First-principles data

We ran DFT (LDA) on a La-on-Y substitution (site 2 of 2) in Y3BiTe2 (C2/m, #12) (1/15 substitution) and found that its N(E) within ~0.4 eV of E_F is 0.445 states/eV per atom.

We ran PET-OMat-S (machine-learned potential) on a Re-on-Y substitution in 2H-YCuO2 (1/8 substitution) and found that its energy of substitution is 7.95 eV.

We ran HSEsol on a (10-11) film of Au3SnBi3 (about 14 Å thick (on the ordered crystal's own axes)) and found that its workfunction is 4.14 eV.

When a neutral Ti-on-Ir antisite in Ti3Ir (Immm, #71) (cell size N_atoms = 36) is calculated with mBEEF, the N(E) within ~0.4 eV of E_F is 1.088 states/eV per atom.